Simulation summary

According to HSE, B_Si–H near the SiO2-on-Si(001) interface, model 2 (Si side of interface 1, d = 2.8 Å) (remark: one site in one model; shallow levels aren't counted) has a ground-state charge state in the p-type limit (E_F at the Si VBM) of 0.00 e and a stable charge state at the Si CBM of -1 e.